Calculated properties

CdAt2 [R-3m] | r²SCAN shifted to the HSE06 gap + spin-orbit coupling | n(0): 2.58 | optical permittivity ε_opt: 6.68 | n at 589 nm: 2.87 | double refraction at long wavelengths: 0.070 | refractive-index anisotropy at 589 nm: 0.114 | direct absorption onset at α = 1 μm⁻¹: 1.59 eV
NaCuSe2 [Pnnm] | r²SCAN shifted to the HSE06 gap | n(0): 3.32 | optical permittivity ε_opt: 11.0 | double refraction at long wavelengths: 1.678 | refractive-index anisotropy at 589 nm: 0.494 | direct absorption onset at α = 1 μm⁻¹: 1.48 eV | calculated onset–gap separation (E_onset − E_gap): 0.55 eV
K₃WN₃ [Cmcm, No. 63] | r²SCAN shifted to the HSE06 gap | n(0): 2.11 | optical permittivity ε_opt: 4.47 | n at 589 nm: 2.28 | double refraction at long wavelengths: 0.099 | refractive-index anisotropy at 589 nm: 0.260 | direct absorption onset at α = 1 μm⁻¹: 2.61 eV
CuCmS₂ [P2₁/c, No. 14] | r²SCAN shifted to the HSE06 gap | n(0): 2.88 | optical permittivity ε_opt: 8.29 | n at 589 nm: 3.25 | double refraction at long wavelengths: 0.092 | refractive-index anisotropy at 589 nm: 0.194 | direct absorption onset at α = 1 μm⁻¹: 2.24 eV
PbPa₂MoO₈ [Cmmm, No. 65] | r²SCAN shifted to the HSE06 gap | n(0): 2.33 | optical permittivity ε_opt: 5.41 | n at 589 nm: 2.53 | double refraction at long wavelengths: 0.380 | refractive-index anisotropy at 589 nm: 0.551 | direct absorption onset at α = 1 μm⁻¹: 2.14 eV
Fr₂LiBr₃ [Cmcm, No. 63] | r²SCAN+rVV10 shifted to the HSE06 gap | n(0): 1.73 | optical permittivity ε_opt: 3.00 | n at 589 nm: 1.76 | double refraction at long wavelengths: 0.009 | refractive-index anisotropy at 589 nm: 0.010 | Abbe number: 38
ZnInGaS₄ [I4̄, No. 82] | r²SCAN shifted to the HSE06 gap | n(0): 2.32 | optical permittivity ε_opt: 5.38 | n at 589 nm: 2.44 | double refraction at long wavelengths: 0.008 | refractive-index anisotropy at 589 nm: 0.005 | Abbe number: 15
CsTlTcCl₆ [P3̄1c, No. 163] | r²SCAN+rVV10 shifted to the HSE06 gap | n(0): 1.87 | optical permittivity ε_opt: 3.51 | n at 589 nm: 1.96 | double refraction at long wavelengths: 0.080 | refractive-index anisotropy at 589 nm: 0.116 | Abbe number: 11
Cs2CdI2Cl2 [I4/mmm] | r²SCAN+rVV10 shifted to the HSE06 gap | n(0): 1.85 | optical permittivity ε_opt: 3.40 | n at 589 nm: 1.90 | double refraction at long wavelengths: 0.081 | refractive-index anisotropy at 589 nm: 0.102 | Abbe number: 23
AgMg₂GaSe₄ [I4̄2m, No. 121] | r²SCAN+rVV10 shifted to the HSE06 gap | n(0): 2.34 | optical permittivity ε_opt: 5.46 | n at 589 nm: 2.50 | double refraction at long wavelengths: 0.042 | refractive-index anisotropy at 589 nm: 0.051 | direct absorption onset at α = 1 μm⁻¹: 2.63 eV
Ba5Tm8Zn4O21 [I4/m] | r²SCAN shifted to the HSE06 gap | n(0): 1.97 | optical permittivity ε_opt: 3.88 | n at 589 nm: 2.00 | double refraction at long wavelengths: 0.009 | refractive-index anisotropy at 589 nm: 0.010 | Abbe number: 44
Ca4CrN4 [P-1] | r²SCAN shifted to the HSE06 gap | n(0): 2.62 | optical permittivity ε_opt: 6.86 | n at 589 nm: 2.86 | double refraction at long wavelengths: 0.228 | refractive-index anisotropy at 589 nm: 0.673 | direct absorption onset at α = 1 μm⁻¹: 1.69 eV
hexagonal ZnTe [P6₃mc, No. 186] | r²SCAN+rVV10 shifted to the HSE06 gap | n(0): 2.71 | optical permittivity ε_opt: 7.33 | n at 589 nm: 2.96 | double refraction at long wavelengths: 0.023 | refractive-index anisotropy at 589 nm: 0.022 | direct absorption onset at α = 1 μm⁻¹: 2.42 eV; vs observed: ZnTe (F-43m): electronic permittivity 7.3 (optical dielectric constant); ZnTe (cubic (-43m), F-43m): refractive index 2.91 (at 700 nm)
MnGa₂S₄ [P4̄2m, No. 111] | r²SCAN shifted to the HSE06 gap | n(0): 2.31 | optical permittivity ε_opt: 5.32 | n at 589 nm: 2.41 | double refraction at long wavelengths: 0.052 | refractive-index anisotropy at 589 nm: 0.063 | direct absorption onset at α = 1 μm⁻¹: 2.82 eV
Cs₂RbSb₂Cl₉ [P3̄m1, No. 164] | r²SCAN+rVV10 shifted to the HSE06 gap | n(0): 2.00 | optical permittivity ε_opt: 3.98 | n at 589 nm: 2.13 | double refraction at long wavelengths: 0.001 | refractive-index anisotropy at 589 nm: 0.011 | Abbe number: 8.3
C12H7Br3O [P-1] | r²SCAN+rVV10 shifted to the HSE06 gap | n(0): 1.83 | optical permittivity ε_opt: 3.35 | n at 589 nm: 1.88 | double refraction at long wavelengths: 0.265 | refractive-index anisotropy at 589 nm: 0.294 | Abbe number: 24
YBi₃Ti₃O₁₂ [Pc, No. 7] | r²SCAN shifted to the HSE06 gap | n(0): 2.29 | optical permittivity ε_opt: 5.27 | n at 589 nm: 2.37 | double refraction at long wavelengths: 0.041 | refractive-index anisotropy at 589 nm: 0.047 | Abbe number: 24
SrZnS₂ [Pnma, No. 62] | r²SCAN shifted to the HSE06 gap | n(0): 2.17 | optical permittivity ε_opt: 4.72 | n at 589 nm: 2.25 | double refraction at long wavelengths: 0.023 | refractive-index anisotropy at 589 nm: 0.028 | Abbe number: 20
Ag2CdSiTe3Se [Cm] | r²SCAN+rVV10 shifted to the HSE06 gap | n(0): 2.89 | optical permittivity ε_opt: 8.34 | n at 589 nm: 3.28 | double refraction at long wavelengths: 0.105 | refractive-index anisotropy at 589 nm: 0.274 | direct absorption onset at α = 1 μm⁻¹: 1.27 eV
C₁₂H₈N₂O₆S [Pmn2₁, No. 31] | r²SCAN+rVV10 shifted to the HSE06 gap | n(0): 1.83 | optical permittivity ε_opt: 3.35 | n at 589 nm: 1.89 | double refraction at long wavelengths: 0.086 | refractive-index anisotropy at 589 nm: 0.085 | Abbe number: 17
KNaCeF₆ [P3̄, No. 147] | r²SCAN shifted to the HSE06 gap | n(0): 1.58 | optical permittivity ε_opt: 2.51 | n at 589 nm: 1.62 | double refraction at long wavelengths: 0.034 | refractive-index anisotropy at 589 nm: 0.037 | Abbe number: 26
Bi3InTe6 [R3m] | r²SCAN+rVV10 shifted to the HSE06 gap | n(0): 4.80 | optical permittivity ε_opt: 23.1 | n at 589 nm: 5.57 | double refraction at long wavelengths: 0.050 | refractive-index anisotropy at 589 nm: 0.640 | direct absorption onset at α = 1 μm⁻¹: 1.16 eV
Cs₂PdH₄F₁₀ [P2₁/c, No. 14] | r²SCAN shifted to the HSE06 gap | n(0): 1.51 | optical permittivity ε_opt: 2.29 | n at 589 nm: 1.53 | double refraction at long wavelengths: 0.044 | refractive-index anisotropy at 589 nm: 0.046 | Abbe number: 42
Cs₄TeS [P4/mmm, No. 123] | r²SCAN+rVV10 shifted to the HSE06 gap | n(0): 1.90 | optical permittivity ε_opt: 3.60 | n at 589 nm: 2.00 | double refraction at long wavelengths: 0.013 | refractive-index anisotropy at 589 nm: 0.018 | direct absorption onset at α = 1 μm⁻¹: 3.22 eV
Ca₂PO₃N [Pnma, No. 62] | r²SCAN shifted to the HSE06 gap | n(0): 1.82 | optical permittivity ε_opt: 3.32 | n at 589 nm: 1.85 | double refraction at long wavelengths: 0.046 | refractive-index anisotropy at 589 nm: 0.048 | Abbe number: 47
C₁₆H₁₂N₂O₅Zn [P2₁, No. 4] | r²SCAN+rVV10 shifted to the HSE06 gap | n(0): 1.84 | optical permittivity ε_opt: 3.40 | n at 589 nm: 1.92 | double refraction at long wavelengths: 0.378 | refractive-index anisotropy at 589 nm: 0.462 | Abbe number: 14
C₆H₁₈I₆N₂Pb [P2₁/c, No. 14] | r²SCAN shifted to the HSE06 gap + spin-orbit coupling | n(0): 2.04 | optical permittivity ε_opt: 4.15 | n at 589 nm: 2.24 | double refraction at long wavelengths: 0.122 | refractive-index anisotropy at 589 nm: 0.121 | direct absorption onset at α = 1 μm⁻¹: 2.04 eV
Na₂BaSnTe₄ [I4̄2m, No. 121] | r²SCAN+rVV10 shifted to the HSE06 gap | n(0): 2.69 | optical permittivity ε_opt: 7.25 | n at 589 nm: 3.18 | double refraction at long wavelengths: 0.049 | refractive-index anisotropy at 589 nm: 0.137 | direct absorption onset at α = 1 μm⁻¹: 2.01 eV
Cs₂RbKI₄ [P2/m, No. 10] | r²SCAN+rVV10 shifted to the HSE06 gap | n(0): 1.71 | optical permittivity ε_opt: 2.91 | n at 589 nm: 1.74 | double refraction at long wavelengths: 0.004 | refractive-index anisotropy at 589 nm: 0.004 | Abbe number: 27
RbPbPdF6 [Imma] | r²SCAN shifted to the HSE06 gap | n(0): 1.72 | optical permittivity ε_opt: 2.96 | n at 589 nm: 1.80 | double refraction at long wavelengths: 0.117 | refractive-index anisotropy at 589 nm: 0.237 | Abbe number: 9.1
SmDy₂ErN₄ [P2/m, No. 10] | r²SCAN shifted to the HSE06 gap | n(0): 3.20 | optical permittivity ε_opt: 10.3 | n at 589 nm: 2.87 | double refraction at long wavelengths: 0.010 | refractive-index anisotropy at 589 nm: 0.012 | direct absorption onset at α = 1 μm⁻¹: 1.00 eV
O3-NaRhO₂ [R3̄m, No. 166] | r²SCAN shifted to the HSE06 gap | n(0): 2.29 | optical permittivity ε_opt: 5.26 | n at 589 nm: 2.40 | double refraction at long wavelengths: 0.334 | refractive-index anisotropy at 589 nm: 0.392 | Abbe number: 15